Calculated properties

| Formula | Symmetry | System | Functional | Remark | log₁₀[Φ/(atoms m⁻¹ s⁻¹)] at 100 °C | log₁₀[Φ/(atoms m⁻¹ s⁻¹)] at 400 °C | log₁₀[Φ/(atoms m⁻¹ s⁻¹)] at 800 °C |
|---|---|---|---|---|---|---|---|
| tungsten | #223 | Cl hopping between interstitial positions, p(HCl) = p(H2) = 1 bar, assuming a dilute solution and no compound formation | r2SCAN+rVV10 + harmonic transition-state theory on rescaled r2SCAN geometries and vibrations | not checked against measurements | -93.8 | -44.3 | -21.3 |
| hafnium | #194 | Cl hopping between interstitial positions, highest-D direction, (001) in-plane, exposed to HCl and H2 each at 1 bar, Henrian behavior and no compound precipitation assumed | RPBE + harmonic transition-state theory on rescaled r2SCAN geometries and vibrations | not checked against measurements | -19.8 | -3.2 | 4.6 |
| ditungsten carbide | #162 | F hopping between interstitial positions, fastest direction, in the (001) plane, at 1 bar F2, assuming a dilute solution and no compound formation | r2SCAN+rVV10 + harmonic transition-state theory on rescaled r2SCAN geometries and vibrations | not checked against measurements; reaching this path from the most stable site may cost more | 1.8 | 9.0 | 12.4 |
| hafnium diboride | #191 | Cl hopping between interstitial positions, along [001], the fastest diffusion direction, p(HCl) = p(H2) = 1 bar, assuming a dilute solution and no compound formation | r2SCAN + harmonic transition-state theory | not checked against measurements | -177.4 | -90.6 | -50.3 |